Calculated properties

r²SCAN+SOC gives a neutral P vacancy (VP) in Y2Rh5P2 (No. 123) (36-atom supercell, elemental reference states) a ΔEf of 3.90 eV.
PBEsol predicts that the (010) face of BiGaSe3 (No. 11) (7.8 Å thick film) (remark: doubtful: the cells may differ in a second way, such as a distortion that only some of them made, so their differences needn't come from the stated change) has an ionization potential of 5.36 eV.
HSE06 predicts that InGaPSb (Pmm2) has a calculated widest gap in the density of states around EF of 0.545 eV and a calculated occupied-unoccupied gap of 0.545 eV.
LDA predicts that TiCo2Al5 (I4/mmm) has a DOS within ~0.4 eV of EF of 0.503 states/eV per atom.
r2SCAN gives RbKBrI (P4/mmm) a calculated widest gap in the density of states around EF of 4.754 eV and a calculated occupied-unoccupied gap of 4.754 eV.
vdW-DF-C09 predicts that Re substituting for Si (ReSi) in BaSi2 (No. 212) (1 of 16 replaced) (remark: doubtful: it includes the strain energy of another functional's geometry) has a ΔE_sub of 2.07 eV.
mBEEF predicts that Ta2CrFeRu2 (C2/m) (remark: doubtful: the run may have ended in a false, metastable or unconverged electronic or spin state) has a net magnetic moment μ of 0.32 Bohr magnetons per atom.
r2SCAN gives Mo3RuCo2Si3 (No. 156) an E_form of -0.06 eV/atom.
HISS gives the (001) face of Co8Au (No. 139) (5.3 Å thick film) (remark: doubtful: the cells may be in different spin or electronic states, so their differences needn't come from the stated change) a DOS within ~0.2 eV of EF of 0.172 states/eV per atom, a spin polarisation of the electronic states near the Fermi level of 64.05 % and a max. atomic spin moment ms of 2.408 μB.
PBEsol gives the (010) face of TiNb2Mo3 (No. 35) (11.3 Å thick film) a calculated band gap of 0.00 eV.
rVV10 gives a two-dimensional (2D) nanosheet of ordered W0.5Mo0.5S1.5Se0.5 (No. 12) (number of layers: 3) a calculated band gap of 0.91 eV.
GAM predicts that the (101) face of Zr4NiP (No. 124) (8.1 Å thick film) (remark: doubtful: it includes the strain energy of another functional's geometry) has a surface energy per unit area of 2.03 J m⁻².